Simulation summary

PdIn2 (010) (Fddd), slab thickness = 7.4 Å
functional: HSE06
calculated band gap: 0.0 eV

RuPdAs (110) (F-43m), slab thickness = 8.1 Å
functional: HSEsol+SOC
calculated band gap: 0.0 eV

Cu2Sb3 (10-11) (R-3c), slab thickness = 11.2 Å
functional: HSE06
calculated band gap: 0.0 eV

ordered InAs0.4Sb0.6 (11-20) (R-3m), slab thickness = 8.2 Å
functional: HISS
calculated band gap: 0.0 eV
measured: bulk InAs0.4Sb0.6 (alloy, F-43m): optical gap = 0.1 eV (298 K, approximate composition of gap minimum; may be raised by Moss-Burstein shift, optical absorption)

ordered In0.25Al0.75As (11-20) (P3m1), slab thickness = 8.2 Å
functional: HLE16
calculated band gap: 2.2 eV

OsAl2 (I4/mmm), (110) surface, 8.9 Å film
functional: LDA
calculated band gap: 0.0 eV

CaPt2 (P63/mmc), (10-10) surface, 9.3 Å film
functional: HSE06
calculated band gap: 0.0 eV

bismuth oxysulfide (Bi2O2S) (Pnnm), (100) face, slab thickness = 5.7 Å
functional: HSE06
calculated band gap: 2.0 eV

WPd2Pt6 (Immm)
functional: PBEsol
calculated band gap: 0.0 eV

double perovskite In2MnNiO6 (010), slab thickness = 8.0 Å
functional: HSE06
calculated band gap: 2.6 eV

PdPtSb2 (10-10) (P-3m1), slab thickness = 7.1 Å
functional: HSE06
calculated band gap: 0.0 eV

ordered In0.2Ga0.8As0.8Sb0.2 (Cm)
functional: LDA
calculated band gap: 0.0 eV

dinickel silicide (Ni2Si), (100)-cut slab, thickness ≈ 8 Å, Co substituted for the outermost Ni
functional: PBEsol
calculated band gap: 0.0 eV

Hf2Si, (10-10) film, about 12 Å thick, with Ta for the outermost Hf
functional: PBEsol
calculated band gap: 0.0 eV

Al3PAs2 (Cmc21), (010) surface, 10.3 Å film
functional: HSE12
calculated band gap: 2.5 eV

Hf6CuZn5 (Immm)
functional: HSE03
calculated band gap: 0.0 eV